When FePSe (space group P2$_1$2$_1$2) (temperature: 300) is calculated with Boltzmann equation in PET-MAD, on a structure that the potential relaxed and DFT didn't, the off-diagonal share of the lattice thermal conductivity at 300 K in an MLIP-based BTE calculation is 0.0 %, the four-phonon scattering rate normalized to the total rate for heat-carrying phonons at 300 K (BTE with MLP force constants) is 3 % and the Λ$_{50}$ at 300 K (phonon BTE, MLIP) is 77.0 nm.

We ran Boltzmann equation in PET-MAD, on a structure that the potential relaxed and DFT didn't on BaGa2O4 (space group Ama2) (temperature: 300) and found that its off-diagonal share of the lattice thermal conductivity at 300 K in an MLIP-based BTE calculation is 22 %, its four-phonon scattering rate normalized to the total rate for heat-carrying phonons at 300 K (BTE with MLP force constants) is 13 % and its Λ$_{50}$ at 300 K (phonon BTE, MLIP) is 9.1 nm.

When BiCsO$_2$ (space group C2/c) (temperature: 300) is calculated with Boltzmann equation in PET-MAD, on a structure that the potential relaxed and DFT didn't, the off-diagonal share of the lattice thermal conductivity at 300 K in an MLIP-based BTE calculation is 10 %, the four-phonon scattering rate normalized to the total rate for heat-carrying phonons at 300 K (BTE with MLP force constants) is 15 % and the Λ$_{50}$ at 300 K (phonon BTE, MLIP) is 11.8 nm.

We ran Boltzmann equation in PET-MAD, on a structure that the potential relaxed and DFT didn't on MoLu$_6$O$_{12}$ (space group R-3) (temperature: 300) and found that its off-diagonal share of the lattice thermal conductivity at 300 K in an MLIP-based BTE calculation is 17 %, its four-phonon scattering rate normalized to the total rate for heat-carrying phonons at 300 K (BTE with MLP force constants) is 10 % and its Λ$_{50}$ at 300 K (phonon BTE, MLIP) is 21.1 nm.

When CoLaTeO$_6$ (space group P312) (temperature: 300) is calculated with Boltzmann equation in PET-OMat, on a structure that the potential relaxed and DFT didn't, the off-diagonal share of the lattice thermal conductivity at 300 K in an MLIP-based BTE calculation is 2 %, the four-phonon scattering rate normalized to the total rate for heat-carrying phonons at 300 K (BTE with MLP force constants) is 5 % and the Λ$_{50}$ at 300 K (phonon BTE, MLIP) is 24.8 nm.

We ran Boltzmann equation in PET-MAD, on a structure that the potential relaxed and DFT didn't on La2ThO4Te (space group P4/mmm) (temperature: 300) and found that its off-diagonal share of the lattice thermal conductivity at 300 K in an MLIP-based BTE calculation is 2 %, its four-phonon scattering rate normalized to the total rate for heat-carrying phonons at 300 K (BTE with MLP force constants) is 5 % and its Λ$_{50}$ at 300 K (phonon BTE, MLIP) is 31.6 nm.

When VCu$_3$Te$_2$S$_2$ (space group Cmm2) (temperature: 300) is calculated with Boltzmann equation in PET-OMat, on a structure that the potential relaxed and DFT didn't, the off-diagonal share of the lattice thermal conductivity at 300 K in an MLIP-based BTE calculation is 1 %, the four-phonon scattering rate normalized to the total rate for heat-carrying phonons at 300 K (BTE with MLP force constants) is 15 % and the Λ$_{50}$ at 300 K (phonon BTE, MLIP) is 93.9 nm.

We ran Boltzmann equation in PET-OMAD, on a structure that the potential relaxed and DFT didn't on Pd$_3$K$_2$Te$_4$ (space group Fddd) (temperature: 300) and found that its off-diagonal share of the lattice thermal conductivity at 300 K in an MLIP-based BTE calculation is 29 %, its four-phonon scattering rate normalized to the total rate for heat-carrying phonons at 300 K (BTE with MLP force constants) is 22 % and its Λ$_{50}$ at 300 K (phonon BTE, MLIP) is 5.3 nm.

When BaPt2S4 (space group Pnma) (temperature: 300) is calculated with Boltzmann equation in PET-MAD, on a structure that the potential relaxed and DFT didn't, the off-diagonal share of the lattice thermal conductivity at 300 K in an MLIP-based BTE calculation is 2 %, the four-phonon scattering rate normalized to the total rate for heat-carrying phonons at 300 K (BTE with MLP force constants) is 5 % and the Λ$_{50}$ at 300 K (phonon BTE, MLIP) is 42.7 nm.

When RhK$_3$Cl$_6$ (space group R-3) (temperature: 300) is calculated with Boltzmann equation in PET-MAD, on a structure that the potential relaxed and DFT didn't, the off-diagonal share of the lattice thermal conductivity at 300 K in an MLIP-based BTE calculation is 41 %, the four-phonon scattering rate normalized to the total rate for heat-carrying phonons at 300 K (BTE with MLP force constants) is 18 % and the Λ$_{50}$ at 300 K (phonon BTE, MLIP) is 8.1 nm.

We ran Boltzmann equation in PET-MAD, on a structure that the potential relaxed and DFT didn't on RbLa2CuTe4 (space group Cmcm) (temperature: 300) and found that its off-diagonal share of the lattice thermal conductivity at 300 K in an MLIP-based BTE calculation is 13 %, its four-phonon scattering rate normalized to the total rate for heat-carrying phonons at 300 K (BTE with MLP force constants) is 15 % and its Λ$_{50}$ at 300 K (phonon BTE, MLIP) is 13.8 nm.

When Ga$_3$InSc$_2$O$_9$ (space group P6$_3$cm) (temperature: 300) is calculated with Boltzmann equation in PET-MAD, on a structure that the potential relaxed and DFT didn't, the off-diagonal share of the lattice thermal conductivity at 300 K in an MLIP-based BTE calculation is 6 %, the four-phonon scattering rate normalized to the total rate for heat-carrying phonons at 300 K (BTE with MLP force constants) is 6 % and the Λ$_{50}$ at 300 K (phonon BTE, MLIP) is 53.0 nm.

When In$_2$AgS$_3$Br (space group Ima2) (temperature: 300) is calculated with Boltzmann equation in PET-MAD, on a structure that the potential relaxed and DFT didn't, the off-diagonal share of the lattice thermal conductivity at 300 K in an MLIP-based BTE calculation is 19 %, the four-phonon scattering rate normalized to the total rate for heat-carrying phonons at 300 K (BTE with MLP force constants) is 14 % and the Λ$_{50}$ at 300 K (phonon BTE, MLIP) is 20.9 nm.

We ran Boltzmann equation in PET-MAD, on a structure that the potential relaxed and DFT didn't on KReO4 (space group I41/a) (temperature: 300) and found that its off-diagonal share of the lattice thermal conductivity at 300 K in an MLIP-based BTE calculation is 23 %, its four-phonon scattering rate normalized to the total rate for heat-carrying phonons at 300 K (BTE with MLP force constants) is 22 % and its Λ$_{50}$ at 300 K (phonon BTE, MLIP) is 8.4 nm.

We ran Boltzmann equation in PET-MAD, on a structure that the potential relaxed and DFT didn't on 2H-silver cobalt oxide (temperature: 300) and found that its off-diagonal share of the lattice thermal conductivity at 300 K in an MLIP-based BTE calculation is 1 %, its four-phonon scattering rate normalized to the total rate for heat-carrying phonons at 300 K (BTE with MLP force constants) is 7 % and its Λ$_{50}$ at 300 K (phonon BTE, MLIP) is 83.4 nm.

We ran Boltzmann equation in PET-MAD, on a structure that the potential relaxed and DFT didn't on HfMgBi$_2$O$_6$ (space group P2$_1$/c) (temperature: 300) and found that its off-diagonal share of the lattice thermal conductivity at 300 K in an MLIP-based BTE calculation is 33 %, its four-phonon scattering rate normalized to the total rate for heat-carrying phonons at 300 K (BTE with MLP force constants) is 19 % and its Λ$_{50}$ at 300 K (phonon BTE, MLIP) is 3.5 nm.